{"formula": "Mg2CdSe3", "sg": "Cc", "case": "(010) surface, 6.3 Å film", "xc": "GGA-PBEsol", "VBM depth below vacuum [eV]": 6.00}
{"formula": "Bi2Sb2STe5", "sg": "Cm, no. 8", "case": "freestanding sheet, number of layers: 1", "xc": "rev-vdW-DF2", "VBM depth below vacuum [eV]": 5.28}
{"formula": "Lu2Ge2O7", "sg": "C2/m, no. 12", "case": "(110) facet, 16.1 Å thick layer", "xc": "GGA-PBEsol", "VBM depth below vacuum [eV]": 6.83}
{"formula": "CuBa2P2O8", "case": "(001)-oriented film, ~13 Å thick, outermost O replaced by S", "xc": "HSE", "VBM depth below vacuum [eV]": 7.15}
{"formula": "GaInAsSb", "sg": "P222_1, no. 17", "case": "(110) facet, 13.0 Å thick layer", "xc": "GGA-PBEsol", "VBM depth below vacuum [eV]": 4.68}
{"formula": "Cs2TeI4", "sg": "I4/mmm, no. 139", "case": "(101) facet, 12.9 Å thick layer", "xc": "HSE", "VBM depth below vacuum [eV]": 5.53}
{"formula": "SbSe2", "sg": "C2/m, no. 12", "case": "freestanding sheet, number of layers: 1", "xc": "revTPSS", "VBM depth below vacuum [eV]": 5.11}
{"formula": "Sn3TiS3Se5", "sg": "Pm, no. 6", "case": "freestanding sheet, number of layers: 1", "xc": "r2SCAN+rVV10", "remark": "doubtful", "VBM depth below vacuum [eV]": 6.36}
{"formula": "PbMnTeO6", "sg": "P312, no. 149", "case": "(11-20) facet, 7.7 Å thick layer", "xc": "HSE", "remark": "not the ground state", "VBM depth below vacuum [eV]": 7.53}
{"formula": "PtTe", "sg": "P4_2/mmc, no. 131", "case": "(101) facet, 13.6 Å thick layer", "xc": "HISS+SOC", "VBM depth below vacuum [eV]": 5.38}
{"formula": "In5P3As2", "sg": "C2, no. 5", "case": "(100) facet, 9.4 Å thick layer", "xc": "optB88-vdW", "VBM depth below vacuum [eV]": 4.65}
{"formula": "ScBi3Se6", "sg": "P21/m", "case": "(010) surface, 4.0 Å film", "xc": "HISS+SOC", "VBM depth below vacuum [eV]": 6.20}
{"formula": "ThNa2K2O4", "sg": "C2/m, no. 12", "case": "(001) facet, 21.3 Å thick layer", "xc": "HSE", "VBM depth below vacuum [eV]": 3.42}
{"formula": "double perovskite ScCa2SbO6", "case": "(010) facet, 8.5 Å thick layer", "xc": "r2SCAN+D3(BJ)-ATM", "VBM depth below vacuum [eV]": 6.41}
{"formula": "BiSeBr", "sg": "P3m1, no. 156", "case": "freestanding sheet, 2-layer", "xc": "sX-LDA", "remark": "doubtful", "VBM depth below vacuum [eV]": 6.46}
{"formula": "LaCoN3", "sg": "C2/m", "case": "(010) surface, 6.0 Å film", "xc": "HSE", "VBM depth below vacuum [eV]": 3.02}